Relaxed structures from a DFT study of interstitial Al at the C core of the basal 30° Shockley partial in SiC (P63mc)

They can include metastable forms and reference structures, such as a clean host or a free molecule. Learned potentials proposed many of the starting structures, and made any amorphous part.

The defect in the dipole's cell (AlC448Si448, charge +1), relaxed in r2SCAN:
897
Lattice="19.1785 -20.1684 -0.681 18.2296 20.1684 0.7312 0 0 12.3107" pbc="T T T"
Si 20.826 -2.2 0.134
C 15.46 -0.343 0.079
C 17.264 -17.957 0.193
Si 20.823 -17.331 0.198
C 20.902 -5.355 0.243
Si 19.112 -4.732 0.229
C 19.061 -2.836 0.159
C 24.434 -2.801 0.185
Si 15.52 -2.235 0.19
Si 26.21 -2.137 0.197
Si 11.801 0.232 0.234
C 15.549 -15.434 0.286
C 20.881 -15.441 0.252
Si 19.107 -14.808 0.261
C 19.138 -12.913 0.292
C 24.497 -12.923 0.317
Si 15.583 -12.289 0.324
Si 20.921 -12.289 0.293
C 15.593 -10.405 0.322
C 20.932 -10.399 0.304
Si 17.37 -9.775 0.302
Si 22.713 -9.762 0.326
C 17.367 -7.883 0.284
C 22.708 -7.862 0.319
Si 15.589 -7.269 0.299
Si 20.921 -7.245 0.285
C 15.576 -5.385 0.27
Si 13.799 -4.778 0.312
Si 24.475 -4.696 0.279
C 13.776 -2.891 0.272
C 13.804 -12.902 0.364
C 10.256 -10.388 0.426
C 26.287 -10.404 0.387
Si 12.037 -9.777 0.373
C 12.034 -7.895 0.355
Si 10.253 -7.292 0.408
Si 26.285 -7.211 0.394
C 10.249 -5.422 0.415
C 26.282 -5.3 0.36
Si 28.069 -9.767 0.453
C 28.067 -7.857 0.478
Si 8.477 -4.793 0.504
Si 29.894 -4.699 0.544
Si 10.237 -2.33 0.519
C 31.672 -5.352 0.597
C 8.476 -2.916 0.566
C 29.938 -2.802 0.604
Si 4.982 -2.223 0.644
C 3.208 -2.846 0.66
Si 31.751 -2.192 0.69
C 5.046 -0.327 0.726
C 31.877 -0.297 0.837
Si 3.301 0.312 0.763
Si 8.581 0.258 0.78
Si 35.412 0.321 0.838
Si 30.141 0.345 0.91
C 3.413 2.203 0.877
C 8.805 2.136 1.026
C 30.201 2.243 1.026
Si 7.022 2.804 0.957
Si 33.734 2.846 0.962
C 7.077 4.695 1.004
Si 5.291 5.346 0.97
Si 7.107 7.863 1.045
C 10.217 -0.514 1.077
Si 28.48 2.973 1.142
Si 10.701 5.3 1.129
Si 32.014 5.375 1.07
C 10.69 7.21 1.127
C 12.504 4.68 1.248
C 28.49 4.829 1.163
Si 26.71 5.423 1.24
C 26.708 7.3 1.231
Si 12.474 7.852 1.205
Si 28.487 7.906 1.172
C 12.465 9.75 1.215
Si 24.927 10.401 1.225
C 24.928 12.284 1.219
Si 12.472 12.922 1.248
C 25.001 2.253 1.315
Si 12.547 2.789 1.341
C 23.184 4.754 1.321
Si 16.083 5.349 1.326
Si 21.407 5.374 1.342
C 16.053 7.243 1.282
C 21.385 7.265 1.308
Si 17.83 7.876 1.303
Si 23.155 7.898 1.283
C 17.817 9.764 1.291
C 23.15 9.778 1.264
Si 14.249 10.389 1.261
Si 19.597 10.398 1.291
C 14.252 12.288 1.281
C 19.602 12.291 1.298
Si 17.826 12.913 1.307
Si 23.157 12.908 1.266
C 17.849 14.803 1.338
C 23.17 14.792 1.294
Si 16.077 15.437 1.338
Si 21.404 15.429 1.333
Si 25.078 0.353 1.437
C 14.365 2.184 1.413
C 19.713 2.215 1.427
Si 17.927 2.837 1.425
Si 23.227 2.866 1.371
C 17.868 4.725 1.357
C 16.126 17.332 1.4
Si 17.913 17.962 1.416
C 23.348 -0.297 1.527
Si 19.822 0.32 1.538
C 17.991 19.858 1.494
C 18.076 -0.323 1.58
Si 14.56 0.289 1.585
C 19.923 -17.959 1.723
Si 18.159 -17.328 1.741
C 16.408 -2.852 1.735
C 21.736 -2.824 1.696
Si 18.165 -2.213 1.688
Si 23.506 -2.181 1.69
C 12.866 -0.379 1.669
C 18.211 -15.439 1.795
Si 16.442 -14.805 1.825
Si 21.782 -14.81 1.801
C 21.815 -12.914 1.831
Si 18.249 -12.29 1.836
C 18.26 -10.403 1.841
Si 20.039 -9.769 1.84
C 14.709 -7.898 1.847
C 20.034 -7.874 1.826
Si 18.252 -7.257 1.817
C 18.233 -5.368 1.781
C 23.585 -5.336 1.82
Si 16.451 -4.747 1.794
Si 21.787 -4.719 1.776
C 27.207 -2.722 1.817
Si 12.888 -2.279 1.804
C 16.469 -12.912 1.855
Si 12.923 -12.275 1.914
Si 23.602 -12.293 1.854
C 12.929 -10.397 1.906
C 23.609 -10.398 1.872
Si 14.708 -9.781 1.867
Si 25.392 -9.76 1.916
C 25.389 -7.849 1.922
Si 12.933 -7.296 1.883
Si 23.599 -7.231 1.863
C 12.933 -5.43 1.866
Si 11.159 -4.848 1.937
Si 27.192 -4.654 1.904
C 11.176 -3.016 1.939
Si 9.365 -9.772 1.974
C 9.363 -7.894 1.96
Si 7.587 -7.279 2.021
Si 28.966 -7.224 2.035
C 7.588 -5.405 2.044
C 28.976 -5.319 2.052
Si 5.824 -4.759 2.103
Si 7.597 -2.256 2.117
Si 29.051 -2.159 2.145
Si 32.579 -4.723 2.16
C 5.837 -2.87 2.163
C 32.629 -2.826 2.228
Si 2.336 -2.211 2.213
C 7.6 -0.361 2.217
Si 34.426 -2.202 2.266
C 2.405 -0.315 2.288
Si 0.653 0.318 2.314
Si 5.908 0.298 2.29
Si 27.636 0.552 2.348
C 34.515 -0.307 2.366
Si 32.757 0.33 2.402
Si 4.32 2.831 2.438
C 29.274 -0.293 2.455
C 6.091 2.184 2.457
C 32.842 2.22 2.497
C 4.383 4.719 2.492
Si 9.799 2.734 2.619
Si 31.09 2.862 2.567
C 9.796 4.646 2.632
C 31.123 4.752 2.615
Si 7.999 5.31 2.564
C 8.007 7.219 2.588
C 27.62 2.37 2.705
Si 29.369 5.42 2.694
C 29.375 7.298 2.703
Si 9.791 7.85 2.656
C 9.787 9.753 2.681
Si 11.569 10.392 2.745
C 10.247 -0.524 2.826
Si 25.853 2.92 2.825
C 25.828 4.793 2.798
Si 13.401 5.328 2.796
Si 24.056 5.399 2.844
C 13.375 7.227 2.759
C 18.722 7.254 2.849
C 24.043 7.284 2.82
Si 15.156 7.865 2.809
Si 20.495 7.885 2.845
Si 25.818 7.906 2.776
C 15.144 9.756 2.806
C 20.486 9.77 2.828
C 25.815 9.781 2.757
Si 16.926 10.393 2.828
Si 22.262 10.403 2.808
C 11.569 12.298 2.772
C 16.93 12.289 2.841
C 22.266 12.291 2.808
Si 15.152 12.914 2.83
Si 20.493 12.913 2.837
C 11.644 2.147 2.869
C 22.36 2.23 2.93
Si 15.253 2.823 2.945
C 15.194 4.711 2.866
C 20.529 4.736 2.893
Si 18.75 5.361 2.889
C 15.176 14.806 2.862
C 20.512 14.8 2.868
Si 18.744 15.434 2.886
C 18.786 17.328 2.944
C 26.057 -0.247 2.991
Si 22.455 0.336 3.048
C 17.048 2.204 2.975
Si 20.583 2.848 2.952
C 15.437 -0.338 3.149
C 20.71 -0.312 3.095
Si 11.884 0.254 3.096
Si 17.177 0.309 3.102
C 19.06 -2.836 3.241
Si 20.824 -2.2 3.215
C 17.264 -17.957 3.27
Si 20.823 -17.33 3.276
C 20.882 -15.441 3.33
Si 19.107 -14.808 3.34
C 15.574 -5.382 3.348
C 20.901 -5.355 3.322
Si 19.112 -4.732 3.309
C 13.769 -2.881 3.34
C 24.451 -2.788 3.263
Si 15.515 -2.229 3.265
Si 26.238 -2.117 3.281
C 15.55 -15.433 3.364
C 13.805 -12.902 3.442
C 19.139 -12.913 3.37
C 24.501 -12.929 3.394
Si 15.584 -12.289 3.403
Si 20.922 -12.29 3.371
C 15.593 -10.405 3.403
C 20.932 -10.399 3.382
Si 17.37 -9.775 3.381
Si 22.713 -9.764 3.403
C 12.035 -7.896 3.434
C 17.367 -7.882 3.363
C 22.707 -7.864 3.397
Si 15.589 -7.268 3.376
Si 20.921 -7.246 3.363
C 26.284 -5.301 3.435
Si 13.796 -4.772 3.384
Si 24.481 -4.69 3.356
Si 10.259 -2.333 3.409
C 10.256 -10.387 3.505
C 26.288 -10.406 3.464
Si 12.037 -9.777 3.453
Si 28.07 -9.767 3.529
Si 10.253 -7.293 3.491
Si 26.286 -7.211 3.47
C 10.251 -5.424 3.492
C 28.067 -7.857 3.555
Si 8.481 -4.792 3.568
Si 29.893 -4.7 3.626
C 8.488 -2.911 3.605
C 31.671 -5.353 3.675
C 3.202 -2.849 3.739
C 29.935 -2.804 3.694
Si 4.972 -2.228 3.719
Si 8.656 0.23 3.659
Si 31.746 -2.187 3.775
C 5.015 -0.332 3.801
Si 3.284 0.312 3.843
C 31.858 -0.294 3.934
Si 35.414 0.321 3.916
Si 30.1 0.353 4.006
C 3.414 2.203 3.956
Si 7.042 2.782 4.022
Si 33.734 2.847 4.039
Si 5.298 5.337 4.045
C 8.845 2.1 4.081
C 30.203 2.241 4.11
C 7.088 4.679 4.079
Si 32.015 5.375 4.147
Si 7.109 7.86 4.12
Si 28.474 2.93 4.229
C 28.485 4.805 4.245
Si 10.702 5.297 4.2
C 10.69 7.208 4.205
C 12.504 4.687 4.328
Si 26.712 5.417 4.318
C 26.709 7.297 4.309
Si 12.474 7.853 4.283
Si 28.486 7.908 4.25
C 12.464 9.75 4.293
C 23.149 9.778 4.342
Si 14.249 10.389 4.339
Si 24.926 10.401 4.304
C 24.928 12.283 4.3
Si 12.472 12.922 4.326
Si 23.155 12.906 4.345
C 25 2.263 4.39
Si 12.552 2.798 4.402
Si 23.227 2.867 4.447
C 17.867 4.725 4.436
C 23.183 4.755 4.399
Si 16.082 5.349 4.404
Si 21.407 5.374 4.419
C 16.053 7.244 4.36
C 21.384 7.266 4.386
Si 17.83 7.876 4.381
Si 23.155 7.898 4.361
C 17.818 9.764 4.369
Si 19.597 10.398 4.369
C 14.252 12.288 4.359
C 19.602 12.291 4.376
Si 17.826 12.913 4.385
C 17.849 14.803 4.416
C 23.167 14.788 4.374
Si 16.078 15.437 4.416
Si 21.401 15.427 4.412
Si 25.117 0.371 4.499
C 14.359 2.187 4.489
C 19.71 2.215 4.507
Si 17.925 2.836 4.504
C 16.127 17.332 4.477
Si 17.914 17.962 4.494
C 23.367 -0.289 4.589
Si 14.513 0.294 4.645
Si 19.813 0.32 4.618
C 17.993 19.858 4.574
C 12.769 -0.376 4.679
C 18.062 -0.322 4.66
C 19.924 -17.96 4.801
Si 18.159 -17.329 4.819
C 16.399 -2.847 4.814
C 21.739 -2.821 4.772
Si 18.158 -2.212 4.767
Si 23.511 -2.174 4.763
C 18.211 -15.44 4.873
Si 16.442 -14.805 4.903
Si 21.785 -14.814 4.877
C 16.469 -12.912 4.934
C 21.817 -12.917 4.908
Si 18.249 -12.29 4.914
Si 23.604 -12.296 4.93
C 18.26 -10.402 4.919
C 23.61 -10.399 4.949
Si 14.704 -9.773 4.945
Si 20.038 -9.769 4.918
C 14.699 -7.884 4.924
C 20.032 -7.873 4.904
Si 18.25 -7.255 4.895
Si 23.599 -7.23 4.938
C 12.908 -5.389 4.941
C 18.229 -5.366 4.86
C 23.585 -5.336 4.895
Si 16.446 -4.742 4.872
Si 21.788 -4.717 4.853
C 27.199 -2.732 4.898
Si 12.857 -2.264 4.857
Si 12.923 -12.273 4.992
C 12.928 -10.395 4.985
Si 25.392 -9.759 4.992
C 9.363 -7.891 5.042
C 25.389 -7.848 4.998
Si 12.92 -7.272 4.959
Si 11.131 -4.777 5.004
Si 27.189 -4.658 4.983
C 11.105 -2.881 4.987
Si 9.365 -9.77 5.054
Si 7.589 -7.273 5.099
Si 28.965 -7.226 5.112
C 7.595 -5.394 5.12
C 28.973 -5.323 5.13
Si 5.826 -4.76 5.178
Si 32.581 -4.724 5.237
C 5.848 -2.87 5.231
Si 7.621 -2.285 5.162
Si 29.022 -2.148 5.223
C 7.656 -0.393 5.165
C 32.634 -2.829 5.304
Si 2.338 -2.211 5.294
Si 34.429 -2.202 5.343
Si 5.929 0.283 5.32
C 2.409 -0.315 5.375
C 34.523 -0.307 5.442
Si 0.654 0.317 5.397
C 29.161 -0.262 5.516
Si 32.77 0.331 5.472
C 6.118 2.168 5.531
Si 4.331 2.823 5.513
C 32.846 2.221 5.574
Si 31.094 2.865 5.641
C 4.391 4.712 5.568
Si 8 5.305 5.637
Si 9.808 2.723 5.676
C 9.795 4.636 5.709
C 31.125 4.753 5.692
C 8.008 7.216 5.666
Si 9.79 7.852 5.731
C 27.591 2.374 5.778
Si 29.37 5.423 5.764
C 13.375 7.229 5.838
C 29.376 7.3 5.778
C 9.786 9.754 5.758
C 25.815 9.782 5.835
Si 11.569 10.392 5.823
C 11.569 12.297 5.85
C 11.644 2.148 5.943
Si 25.839 2.931 5.9
C 15.191 4.711 5.945
C 25.822 4.8 5.877
Si 13.4 5.331 5.873
Si 24.052 5.402 5.922
C 18.722 7.254 5.927
C 24.042 7.286 5.898
Si 15.157 7.866 5.888
Si 20.496 7.885 5.923
Si 25.818 7.906 5.853
C 15.143 9.757 5.884
C 20.486 9.77 5.907
Si 16.926 10.393 5.906
Si 22.262 10.403 5.886
C 16.931 12.289 5.919
C 22.267 12.291 5.888
Si 15.152 12.914 5.908
Si 20.493 12.913 5.916
C 15.177 14.805 5.94
C 20.513 14.8 5.947
C 25.95 -0.285 6.047
C 22.363 2.23 6.008
Si 15.246 2.823 6.024
Si 20.583 2.848 6.03
C 20.53 4.736 5.971
Si 18.749 5.361 5.967
Si 18.744 15.434 5.965
C 18.788 17.328 6.024
Si 11.856 0.248 6.127
Si 22.464 0.336 6.116
Si 27.591 0.556 6.142
C 17.039 2.204 6.054
C 15.392 -0.332 6.221
C 20.713 -0.312 6.17
Si 17.15 0.309 6.175
C 17.265 -17.957 6.349
C 19.058 -2.835 6.318
C 24.435 -2.801 6.341
Si 15.493 -2.223 6.339
Si 20.824 -2.2 6.291
Si 20.828 -17.334 6.352
C 15.549 -15.434 6.442
C 20.885 -15.444 6.406
Si 19.109 -14.809 6.416
C 19.14 -12.914 6.447
Si 20.923 -12.29 6.448
C 17.362 -7.878 6.44
Si 20.92 -7.245 6.44
C 15.562 -5.373 6.425
C 20.9 -5.354 6.399
Si 19.11 -4.731 6.386
Si 24.476 -4.696 6.434
C 13.738 -2.857 6.413
Si 26.211 -2.137 6.353
C 13.804 -12.902 6.52
C 24.501 -12.931 6.472
Si 15.583 -12.287 6.48
C 15.592 -10.402 6.48
C 20.932 -10.399 6.459
C 26.287 -10.403 6.54
Si 12.036 -9.77 6.53
Si 17.368 -9.772 6.458
Si 22.713 -9.763 6.48
C 12.033 -7.885 6.511
C 22.708 -7.862 6.474
Si 15.582 -7.26 6.454
Si 26.285 -7.211 6.548
C 26.282 -5.301 6.515
Si 13.782 -4.754 6.462
C 10.201 -0.433 6.453
C 10.257 -10.385 6.583
Si 28.07 -9.767 6.607
C 28.067 -7.857 6.633
Si 10.255 -7.273 6.564
C 10.252 -5.393 6.566
Si 10.241 -2.279 6.562
Si 8.48 -4.773 6.651
Si 29.894 -4.699 6.699
C 8.479 -2.886 6.693
Si 8.483 0.171 6.683
C 31.672 -5.352 6.752
C 3.216 -2.845 6.816
C 29.938 -2.802 6.759
Si 4.993 -2.227 6.796
Si 31.751 -2.192 6.845
C 5.076 -0.33 6.876
Si 3.317 0.308 6.92
C 31.877 -0.297 6.993
Si 35.413 0.321 6.996
C 3.422 2.199 7.03
Si 30.14 0.345 7.066
Si 7.031 2.781 7.117
Si 33.734 2.846 7.118
Si 5.295 5.336 7.122
C 8.873 2.083 7.182
C 30.201 2.243 7.181
C 7.093 4.675 7.157
Si 32.015 5.376 7.226
Si 7.107 7.865 7.195
Si 28.48 2.973 7.297
C 28.49 4.83 7.319
Si 10.704 5.311 7.268
C 10.689 7.214 7.279
Si 28.487 7.908 7.328
C 12.498 4.686 7.407
Si 26.71 5.423 7.396
C 16.052 7.243 7.439
C 26.708 7.301 7.387
Si 12.475 7.855 7.361
Si 23.156 7.899 7.439
C 12.465 9.751 7.372
C 17.817 9.764 7.447
C 23.15 9.779 7.42
Si 14.249 10.389 7.417
Si 19.597 10.398 7.447
Si 24.927 10.404 7.382
C 14.252 12.288 7.437
C 24.93 12.288 7.377
Si 12.472 12.922 7.403
Si 23.157 12.909 7.423
C 25 2.253 7.471
Si 12.552 2.803 7.478
Si 23.227 2.866 7.527
C 17.866 4.724 7.513
C 23.184 4.755 7.477
Si 16.08 5.348 7.482
Si 21.408 5.374 7.497
C 21.385 7.266 7.464
Si 17.83 7.876 7.459
C 19.602 12.291 7.455
Si 17.826 12.914 7.463
C 17.849 14.803 7.495
C 23.172 14.793 7.452
Si 16.078 15.437 7.494
Si 21.406 15.429 7.489
Si 25.078 0.353 7.593
C 14.351 2.191 7.575
C 19.707 2.214 7.583
Si 17.921 2.835 7.582
C 16.127 17.332 7.556
Si 17.915 17.962 7.574
C 18.05 -0.323 7.731
C 23.348 -0.297 7.682
Si 14.496 0.297 7.748
Si 19.807 0.319 7.691
C 17.994 19.858 7.656
Si 18.15 -2.212 7.842
Si 23.506 -2.182 7.845
C 12.751 -0.344 7.847
C 19.929 -17.961 7.877
Si 18.162 -17.33 7.896
C 18.213 -15.44 7.95
C 18.225 -5.364 7.936
Si 16.44 -4.74 7.948
Si 21.786 -4.719 7.931
C 16.387 -2.844 7.888
C 21.736 -2.824 7.851
Si 16.443 -14.805 7.98
Si 21.784 -14.813 7.955
C 16.469 -12.911 8.011
C 21.816 -12.916 7.985
Si 18.25 -12.29 7.991
Si 23.602 -12.293 8.008
C 18.259 -10.401 7.996
C 23.61 -10.398 8.025
Si 14.704 -9.772 8.022
Si 20.038 -9.768 7.995
C 14.699 -7.883 8.002
C 20.031 -7.872 7.981
Si 12.921 -7.269 8.038
Si 18.247 -7.253 7.972
Si 23.599 -7.23 8.017
C 12.909 -5.388 8.021
C 23.585 -5.336 7.975
C 27.208 -2.722 7.972
Si 12.848 -2.249 7.958
Al 10.327 0.65 8.03
Si 12.923 -12.272 8.069
C 12.927 -10.392 8.062
Si 9.366 -9.763 8.13
Si 25.392 -9.758 8.07
C 9.367 -7.88 8.116
C 25.389 -7.849 8.076
Si 11.134 -4.775 8.093
Si 27.192 -4.654 8.06
C 11.111 -2.9 8.094
Si 7.591 -7.267 8.176
Si 28.966 -7.224 8.19
C 7.598 -5.386 8.199
C 28.975 -5.319 8.207
Si 5.832 -4.751 8.259
Si 32.579 -4.723 8.315
C 5.857 -2.859 8.317
Si 7.628 -2.248 8.272
Si 29.051 -2.159 8.3
C 32.628 -2.826 8.383
Si 2.348 -2.211 8.371
Si 34.426 -2.202 8.422
C 2.429 -0.315 8.449
C 7.711 -0.347 8.351
Si 5.967 0.291 8.439
C 34.514 -0.307 8.522
Si 0.666 0.317 8.472
Si 27.636 0.552 8.503
C 29.273 -0.293 8.61
Si 32.757 0.33 8.558
C 6.106 2.18 8.614
Si 4.326 2.826 8.591
C 4.388 4.716 8.646
C 32.841 2.22 8.652
Si 31.09 2.862 8.722
Si 7.974 5.336 8.722
C 8.001 7.231 8.743
C 9.785 4.71 8.793
C 31.123 4.752 8.77
Si 29.369 5.421 8.85
Si 9.791 7.854 8.811
C 9.787 9.754 8.837
C 27.62 2.37 8.86
Si 9.734 2.877 8.867
C 13.373 7.224 8.918
C 29.376 7.299 8.858
Si 25.819 7.909 8.931
C 25.817 9.785 8.913
Si 11.57 10.393 8.901
C 11.569 12.298 8.928
C 11.58 2.116 8.992
Si 25.853 2.92 8.98
C 15.189 4.709 9.025
C 20.529 4.736 9.047
C 25.828 4.793 8.953
Si 13.397 5.324 8.955
Si 18.75 5.361 9.043
Si 24.056 5.4 8.999
C 18.722 7.255 9.004
C 24.045 7.285 8.975
Si 15.156 7.864 8.966
Si 20.496 7.885 9
C 15.143 9.756 8.961
C 20.486 9.771 8.984
Si 16.926 10.393 8.983
Si 22.263 10.404 8.964
C 16.93 12.289 8.997
C 22.267 12.293 8.965
Si 15.151 12.914 8.985
Si 20.494 12.915 8.993
C 15.175 14.806 9.017
C 20.515 14.802 9.025
Si 18.747 15.435 9.043
C 26.057 -0.247 9.146
C 17.038 2.203 9.134
C 22.36 2.23 9.084
Si 15.244 2.821 9.108
Si 20.582 2.848 9.106
C 18.794 17.33 9.101
C 20.706 -0.313 9.244
Si 22.453 0.335 9.199
C 15.398 -0.335 9.312
Si 17.155 0.308 9.257
C 17.265 -17.957 9.425
Si 20.827 -17.333 9.43
C 19.056 -2.836 9.391
C 24.451 -2.788 9.417
Si 15.495 -2.227 9.423
Si 20.821 -2.201 9.367
Si 26.239 -2.117 9.436
C 15.55 -15.434 9.518
C 20.884 -15.443 9.484
Si 19.108 -14.809 9.494
C 19.139 -12.914 9.524
Si 20.922 -12.289 9.526
C 20.932 -10.399 9.536
Si 17.369 -9.772 9.535
C 17.362 -7.879 9.517
Si 15.583 -7.261 9.532
Si 20.92 -7.245 9.518
C 15.563 -5.374 9.503
C 20.899 -5.355 9.476
Si 13.783 -4.757 9.542
Si 19.109 -4.731 9.462
Si 24.481 -4.69 9.511
C 13.738 -2.861 9.504
Si 11.987 0.179 9.537
C 13.805 -12.902 9.596
C 24.496 -12.922 9.551
Si 15.583 -12.287 9.557
Si 26.283 -12.3 9.599
C 15.592 -10.401 9.557
C 26.287 -10.401 9.62
Si 12.036 -9.769 9.607
Si 22.713 -9.763 9.558
C 12.033 -7.884 9.588
C 22.707 -7.863 9.551
Si 10.255 -7.271 9.646
Si 26.286 -7.211 9.625
C 26.284 -5.301 9.591
C 10.257 -10.384 9.658
Si 28.07 -9.766 9.686
C 28.067 -7.857 9.71
C 10.253 -5.39 9.653
Si 8.482 -4.769 9.733
Si 10.243 -2.267 9.658
C 10.278 -0.415 9.659
C 31.671 -5.352 9.83
Si 29.893 -4.7 9.782
C 8.486 -2.882 9.786
C 29.934 -2.804 9.849
C 3.219 -2.843 9.896
Si 4.998 -2.223 9.881
Si 31.745 -2.187 9.93
C 5.085 -0.327 9.971
Si 3.323 0.31 10.003
Si 8.629 0.263 10.001
C 31.857 -0.294 10.089
Si 35.416 0.321 10.069
C 3.421 2.201 10.109
Si 30.1 0.353 10.161
Si 7.01 2.809 10.194
Si 33.735 2.846 10.194
C 7.075 4.699 10.237
Si 5.287 5.347 10.204
C 8.801 2.158 10.268
C 30.203 2.241 10.265
Si 32.016 5.376 10.302
Si 28.474 2.93 10.384
C 28.485 4.805 10.4
Si 10.702 5.319 10.38
C 10.691 7.218 10.363
Si 12.476 7.857 10.44
Si 28.487 7.91 10.404
C 12.465 9.753 10.449
C 25 2.263 10.544
C 12.49 4.661 10.48
Si 26.713 5.418 10.473
C 16.053 7.243 10.515
C 21.385 7.266 10.541
C 26.709 7.299 10.464
Si 17.831 7.876 10.536
Si 23.156 7.899 10.516
C 17.818 9.764 10.524
C 23.15 9.779 10.497
Si 14.25 10.39 10.494
Si 19.597 10.399 10.524
Si 24.927 10.405 10.458
C 14.252 12.289 10.515
C 19.602 12.292 10.531
C 24.93 12.288 10.452
Si 12.472 12.923 10.481
Si 17.826 12.914 10.54
Si 23.158 12.911 10.5
C 23.174 14.796 10.53
Si 12.525 2.767 10.599
Si 23.228 2.867 10.601
C 17.868 4.724 10.59
C 23.183 4.755 10.553
Si 16.083 5.349 10.559
Si 21.408 5.374 10.574
C 17.85 14.803 10.571
Si 16.078 15.437 10.571
Si 21.408 15.431 10.568
C 16.128 17.332 10.632
Si 17.916 17.962 10.649
C 23.367 -0.289 10.741
Si 25.116 0.37 10.653
C 14.344 2.175 10.652
C 19.711 2.215 10.66
Si 17.926 2.836 10.659
C 17.997 19.858 10.726
C 18.067 -0.324 10.806
Si 19.815 0.319 10.766
C 21.738 -2.821 10.924
Si 18.159 -2.214 10.918
Si 23.51 -2.174 10.917
Si 14.545 0.284 10.87
C 19.925 -17.96 10.955
Si 18.159 -17.329 10.973
C 18.211 -15.44 11.028
Si 21.782 -14.812 11.034
Si 18.25 -7.256 11.05
C 18.23 -5.367 11.013
C 23.585 -5.336 11.049
Si 16.447 -4.745 11.025
Si 21.788 -4.717 11.007
C 16.4 -2.85 10.962
C 12.818 -0.396 11.043
Si 16.442 -14.805 11.058
C 16.469 -12.912 11.088
C 21.815 -12.915 11.064
Si 12.923 -12.273 11.145
Si 18.249 -12.29 11.068
Si 23.6 -12.29 11.088
C 12.928 -10.395 11.138
C 18.26 -10.403 11.073
C 23.609 -10.396 11.104
Si 14.704 -9.773 11.1
Si 20.038 -9.769 11.072
Si 25.392 -9.757 11.15
C 14.699 -7.884 11.08
C 20.033 -7.873 11.058
Si 12.919 -7.271 11.117
Si 23.599 -7.23 11.093
C 12.906 -5.387 11.102
Si 27.189 -4.658 11.138
C 27.198 -2.732 11.053
Si 12.867 -2.283 11.072
Si 9.365 -9.77 11.205
C 9.363 -7.891 11.19
C 25.389 -7.848 11.154
Si 11.127 -4.77 11.186
C 11.101 -2.867 11.209
Si 7.59 -7.272 11.252
Si 28.965 -7.225 11.268
C 7.596 -5.394 11.276
C 28.973 -5.323 11.286
Si 5.833 -4.751 11.338
Si 32.581 -4.724 11.392
C 5.862 -2.857 11.4
Si 7.64 -2.255 11.365
Si 2.341 -2.21 11.447
Si 29.022 -2.148 11.379
C 32.634 -2.829 11.458
Si 34.429 -2.202 11.498
C 7.733 -0.357 11.492
C 2.415 -0.314 11.521
Si 0.658 0.318 11.547
Si 5.973 0.294 11.536
C 34.523 -0.307 11.595
Si 32.77 0.331 11.626
C 29.161 -0.262 11.671
C 6.099 2.183 11.694
C 32.846 2.221 11.729
Si 4.322 2.826 11.672
C 4.384 4.717 11.726
Si 31.094 2.865 11.796
C 31.125 4.753 11.847
Si 7.992 5.317 11.802
C 8.006 7.224 11.821
C 27.591 2.374 11.933
Si 9.774 2.738 11.885
C 9.79 4.651 11.87
Si 29.37 5.423 11.918
C 29.376 7.3 11.932
Si 9.79 7.855 11.893
C 9.786 9.756 11.915
C 25.822 4.8 12.032
Si 13.4 5.321 12.03
C 13.374 7.222 11.99
Si 15.156 7.864 12.042
Si 25.818 7.907 12.008
C 15.143 9.755 12.039
C 25.816 9.782 11.989
Si 11.57 10.393 11.979
Si 22.263 10.403 12.041
C 11.569 12.298 12.005
C 22.267 12.292 12.041
C 11.602 2.115 12.121
Si 25.839 2.93 12.054
C 15.194 4.709 12.097
C 20.531 4.736 12.125
Si 18.751 5.361 12.121
Si 24.052 5.402 12.077
C 18.722 7.254 12.082
C 24.042 7.286 12.053
Si 20.496 7.885 12.078
C 20.486 9.771 12.061
Si 16.926 10.393 12.061
C 16.93 12.288 12.074
Si 15.152 12.914 12.063
Si 20.494 12.914 12.07
C 15.177 14.805 12.094
C 20.514 14.801 12.101
Si 18.745 15.435 12.119
C 25.949 -0.285 12.202
C 17.046 2.203 12.207
C 22.365 2.23 12.162
Si 15.25 2.822 12.184
Si 20.586 2.848 12.184
C 18.79 17.329 12.177
C 20.717 -0.312 12.321
Si 17.189 0.308 12.334
Si 22.466 0.336 12.27
Si 27.59 0.556 12.297
